Relaxed structures from a DFT study of the reaction MoOCl4* → MoCl4* + O* on Si-terminated Mo3Si(110) precovered with 3.0 N(CH3)2 per nm²

They can include metastable forms and reference structures, such as a clean host or a free molecule. Learned potentials proposed many of the starting structures, and made any amorphous part.

A slab (C8H24Mo48N4Si24), relaxed in rev-vdW-DF2 with the first 32 atoms held:
108
Lattice="11.9807 0 0 -3.9936 11.2955 0 0 0 25" pbc="T T F"
Si 5.99 0 6
Si 9.984 1.412 6
Si 1.997 2.824 6
Si 5.99 4.236 6
Si -1.997 5.648 6
Si 1.997 7.06 6
Si 5.99 8.472 6
Si -1.997 9.884 6
Mo 0.499 0.706 6.865
Mo 3.494 0.706 6.865
Mo -0.499 3.53 6.865
Mo 8.486 3.53 6.865
Mo 4.493 6.354 6.865
Mo 7.488 6.354 6.865
Mo 0.499 9.178 6.865
Mo 3.494 9.178 6.865
Mo 7.987 0.706 7.729
Mo 5.99 2.118 7.729
Mo 3.994 3.53 7.729
Mo 1.997 4.942 7.729
Mo 0 6.354 7.729
Mo -1.997 7.766 7.729
Mo 7.987 9.178 7.729
Mo 5.99 10.589 7.729
Mo 1.498 2.118 8.594
Mo 10.483 2.118 8.594
Mo 6.489 4.942 8.594
Mo 9.485 4.942 8.594
Mo 2.496 7.766 8.594
Mo 5.491 7.766 8.594
Mo -1.498 10.589 8.594
Mo 1.498 10.589 8.594
Si 11.975 0.008 9.429
Si 3.993 1.411 9.437
Si 7.985 2.836 9.434
Si 3.997 5.654 9.434
Si 7.981 7.047 9.448
Si 0.001 8.482 9.431
Si 3.987 9.873 9.43
Si 0.011 4.242 9.475
Mo 9.412 0.62 10.304
Mo 6.534 0.802 10.327
Mo 5.436 3.437 10.308
Mo 2.534 3.598 10.342
Mo 1.454 6.303 10.342
Mo -1.455 6.409 10.336
Mo -2.557 9.085 10.286
Mo 6.551 9.242 10.337
Mo 1.994 0.716 11.119
Mo 9.971 3.518 11.128
Mo 5.988 6.358 11.128
Mo 2.02 9.202 11.137
Mo 0.003 10.611 11.139
Mo -0.003 2.126 11.173
Mo 7.982 4.939 11.168
Mo 3.999 7.794 11.153
Mo 3.533 5.08 12.011
Mo -0.418 7.875 11.993
Mo 7.562 10.7 12.015
Mo 4.374 1.993 12.149
Mo 7.518 2.191 12.115
Mo 4.457 10.516 12.119
Mo 0.464 4.885 12.171
Mo 8.422 7.648 12.15
Si -2.044 9.788 12.63
Si 6.036 0.074 12.701
Si 9.913 1.332 12.661
Si 5.897 4.156 12.653
Si 1.997 2.894 12.781
Si -1.99 5.679 12.759
Si 6.023 8.494 12.761
Si 1.96 7.075 12.857
N 7.184 8.001 14.15
H 2.432 0.318 14.242
N 3.118 2.32 14.158
H 10.572 3.096 14.243
N -0.911 5.153 14.168
H 6.628 5.96 14.285
N 2.296 7.575 14.526
H 3.672 4.313 14.62
H -0.529 7.184 14.635
H 0.73 8.986 14.603
H 7.627 10.041 14.581
H 4.027 6.393 14.667
C 2.802 1.098 14.916
C -1.174 3.921 14.925
C 6.99 6.769 14.931
H 2.329 9.638 15.03
C 3.54 3.346 15.124
C -0.581 6.208 15.139
H 4.27 8.107 15.083
C 1.674 8.74 15.114
C 7.567 9.067 15.091
C 3.553 7.256 15.158
H 3.712 0.728 15.419
H 7.954 6.458 15.371
H -0.277 3.651 15.509
H 8.558 8.85 15.526
H 4.503 3.063 15.581
H 9.958 4.058 15.622
H 0.398 6.008 15.602
H 2.029 1.304 15.681
H 6.269 6.932 15.753
H 2.779 3.465 15.918
H -1.359 6.262 15.925
H 6.82 9.145 15.904
H 3.415 7.025 16.232
H 1.465 8.574 16.188
